First-principles data

SnSi<sub>2</sub>Ge<sub>2</sub>O<sub>9</sub> (C2, no. 5)
functional: AM05
remark: doubtful: it includes the strain energy of another functional's geometry
ΔH<sub>mix</sub> relative to SnGe<sub>4</sub>O<sub>9</sub> (C2) and SnSi<sub>4</sub>O<sub>9</sub> (C2): -17.75 meV/atom